Simulation summary

Calculations on BaFe2Si2N (space group I4/mmm) with r2SCAN+rVV10 yield a density of states N(E) averaged over approximately EF ± 0.2 eV of 0.439 states/eV per atom, a spin polarisation near the Fermi level of -24.37 % and a maximum local spin moment of 2.113 μ_B.
With DFT-r2SCAN, we obtain for LuSb2O4Cl (space group P4/mmm) a volume per atom of 15 Å³/atom.
Calculations on rocksalt calcium monoselenide with TPSSh yield a calculated energy gap of 2.8 eV. In the lab, CaSe (Fm-3m) shows a band gap of 3.85 eV (NaCl structure, 2 K, indirect, X-Gamma).
Calculations on NbMo2CrO6 (space group R3) with vdW-DF-cx (remark: doubtful) yield a density of states N(E) averaged over approximately EF ± 0.2 eV of 0.303 states/eV per atom, a spin polarisation near the Fermi level of -38.86 % and a maximum local spin moment of 2.199 μ_B.